Simulation summary

[HSE06 hybrid DFT] Ga1 In1 P1 Sb1 (Pm) (remark: doubtful: it includes the strain energy of another functional's geometry): mixing energy relative to In2PSb and Ga2PSb in the R3m structure = 20.12 meV per atom